First-principles data

(100) cleavage through a layer of substitutional Zn on Cu sites in Cu in Fm-3m (3.92 Zn per nm² or 1 per 4 primitive cells of the plane, neutral cell, cut between atomic planes 1.79 Å apart) was studied in RPBE on rescaled r²SCAN geometries (remark: the same calculation in r2SCAN missed its lab check), where its E_seg per Zn atom (bulk → relaxed cleavage surface, negative values weaken cohesion) equals -0.23 eV and its relative change in relaxed W_sep vs. the pure crystal equals -5.6 %.